Simulation summary

Calculations on the gas-phase dissociative ionization e⁻ + Mo(NtBu)Me2 → Mo(NtBu)Me + CH3⁺ + 2 e⁻ with PBE0-D3(BJ)//ωB97X-D3(BJ) (remark: not checked against measurements) yield a thermochemical threshold energy at 0 K of 12.58 eV.